First-principles data

Calculations on a 4-atom antimony cluster on oxygen-covered Ru(0001) (1/4 monolayer, hcp hollows, 2×2) (most stable cluster geometry obtained, surface reaction not included) with GGA-PBEsol (remark: the same calculation in r2SCAN+rVV10 missed its lab check; rests on an intact structure that is metastable against reacting with the surface) yield an energy required to break up into separate 2- and 2-atom clusters on the surface of -0.51 eV.